With r2SCAN+rVV10, we obtain for SiH4 on the bare GaN(10-10) surface (coverage 1.01 per nm², intact) (remark: at best metastable, as a reacted form is lower in r2SCAN+rVV10) a shortest bond from adsorbate H to surface Ga of 1.94 Å and a largest change in Si-H bond length on adsorption of 0.038 Å.
Calculations on Si2H6 adsorbed on the bare a-InGaZnO4 surface (a = amorphous) (coverage 0.86 per nm², intact) with r2SCAN+rVV10 (remark: one small patch, and a learned potential made the glass; at best metastable, as a reacted form is lower in r2SCAN+rVV10) yield a shortest bond from adsorbate H to surface Ga of 2.17 Å, a largest change in Si-H bond length on adsorption of 0.036 Å and a largest change in Si-Si bond length on adsorption of 0.013 Å.
With r2SCAN+rVV10, we obtain for atomic H adsorbed on the clean GaSb(110) surface (coverage 0.63 per nm²) (remark: a self-trapped state could be lower; the gap nearly closes, so it's sensitive to the cell and method) a shortest bond from adsorbate H to surface Ga of 1.56 Å.
Calculations on Si2H6 adsorbed on bare β-Ga2O3(010) (coverage 0.73 per nm², intact) with r2SCAN+rVV10 (remark: the surface is metastable, as it has a lower form; at best metastable, as a reacted form is lower in r2SCAN+rVV10) yield a shortest bond from adsorbate H to surface Ga of 1.88 Å, a largest change in Si-H bond length on adsorption of 0.038 Å and a largest change in Si-Si bond length on adsorption of 0.000 Å.